Simulation summary

Compound  Case  Theory  Remark  Segregation energy from the same defect in bulk MoSi2 (negative if bound) [eV]
diffusion of the Mo self-interstitial along the coincidence interface of tetragonal MoSi2(110) with β-Si3N4(0001)  coincidence-site match of 3:1 surface cells, θ = 29.9°, Si3N4 strain 3.1%, 2.8%  RPBE  the same calculation in r2SCAN missed its lab check; an idealized interface; metastable, as the host can rebuild around the defect  -6.69
diffusion of the Mo vacancy along the (211) twin boundary in C11b MoSi2  -  PBEsol  not checked against measurements  -0.58